Q: What does r²SCAN give for LiSbTe2 (R-3m) (remark: doubtful)?
A: The mean electron mass is 0.18 electron masses.

Q: What does PET-OMAD-S (machine-learned potential) give for Mo6BC3 (Amm2)?
A: The bulk modulus is 317 GPa.